PBEsol with the coupling to phonons run on intermetallic La2RhIn8 (space group P4/mmm) finished: linear specific heat coefficient = 13.30 mJ/(mol K²)
r²SCAN run on intermetallic LiPdPtCu (space group P4/nmm) finished: D_calc = 11.82 g/cm3, E_hull (compound itself excluded from the hull) = 101 meV/atom, cohesive energy of the solid = 4.09 eV per atom, DOS at the Fermi level = 0.55 per eV per atom
r²SCAN+rVV10 run on NaAlP2O7 (space group P21/c) finished: static dielectric constant ε0 = 9.0
r²SCAN, of the electrons alone run on LuAuTe2 (lutetium gold telluride) (space group P-42_1m) finished: refraction index = 3.574, birefringence magnitude = 0.362
r²SCAN run on Ca3Zn2As2H4 (space group I4/mmm) finished: D_calc = 3.83 g/cm3, E_hull (compound itself excluded from the hull) = 56 meV/atom, cohesive energy of the solid = 2.93 eV per atom
r²SCAN+rVV10, calibrated run on CsSnH2F3 (space group C2/m) finished: ¹¹⁹Sn Mössbauer isomer shift = 1.09 mm/s
r²SCAN+rVV10 run on Ca2H3Br (space group R-3m) finished: D_calc = 2.91 g/cm3, E_hull (compound itself excluded from the hull) = 141 meV/atom, cohesive energy of the solid = 3.14 eV per atom
r²SCAN run on calcium ferrite-type NaScTiO4, window: 120 400 finished: highest zone-centre vibrational wavenumber excluding the longitudinal-optical (LO) shift = 785 cm^-1
r²SCAN run on intermetallic Ba3Ir4 (space group Immm) finished: heat of formation = -0.24 eV per atom
r²SCAN run on D019 Mg0.25Cd0.75 (space group P6_3/mmc) finished: heat of formation = -0.07 eV per atom; vs experiment: formation enthalpy = -20.8 kJ/mol for MgCd3 (298 K)
r²SCAN run on NaRhS2 (sodium rhodium sulfide) (space group R-3m) finished: average volume per atom = 17.6 Å3/atom
r²SCAN+rVV10 run on TlGe2I5 (space group I4/mcm) finished: vertical energy spacing from the valence band edge to the next band below = 0.36 eV, minimum interband spacing to the next-higher band over near-edge electron states = 0.79 eV, minimum VB1–VB2 splitting over states near the VBM = 0.08 eV